Calculated properties

When aqueous [Zn(C2H4N4)(H2O)5]²⁺ (octahedral, singlet, ligand bound by 1 ring N, protonated at ring N; ligand, in any protonation state: 3-amino-1,2,4-triazole) is calculated with ωB97M-V/SMD//B3LYP-D4 with no outer waters, the q_IAO(Zn) is 1.56 e, the intrinsic atomic orbital charge on the 3-amino-1,2,4-triazole ligand is 0.09 e, the mean q_IAO per H₂O ligand is 0.07 e and the IAO charge on the most positive H is 0.435 e.
When aqueous [Zn(C4H4O6)(OH)(H2O)3]⁻ (distorted trigonal bipyramidal, singlet, ligand bound by 1 carboxyl O, protonated at alcohol O ×2; ligand, in any protonation state: L-tartrate) is calculated with ωB97M-V/SMD//B3LYP-D4 with no outer waters, the q_IAO(Zn) is 1.55 e, the intrinsic atomic orbital charge on the L-tartrate ligand is -1.74 e, the mean q_IAO per H₂O ligand is 0.01 e, the q_IAO(OH ligand) is -0.83 e and the IAO charge on the most positive H is 0.428 e.
We ran ωB97M-V/SMD//B3LYP-D4 with no outer waters on the [Zn(CH3S)(H2O)4]⁺ cation in water (distorted trigonal bipyramidal, singlet, ligand bound by 1 thiol S; ligand, in any protonation state: methanethiolate) and found that its q_IAO(Zn) is 1.47 e, its intrinsic atomic orbital charge on the methanethiolate ligand is -0.72 e, its mean q_IAO per H₂O ligand is 0.06 e and its IAO charge on the most positive H is 0.438 e.
When aqueous [Zn(NH2OH)2(H2O)4]²⁺ (octahedral, singlet, ligand bound by 1 O on N and 1 amine N, protonated at O on N and amine N; ligand, in any protonation state: hydroxylamine) is calculated with ωB97M-V/SMD//B3LYP-D4 with no outer waters (remark: a structure keeps a stray imaginary mode), the q_IAO(Zn) is 1.55 e, the mean q_IAO per NH2OH ligand is 0.08 e, the mean q_IAO per H₂O ligand is 0.07 e and the IAO charge on the most positive H is 0.436 e.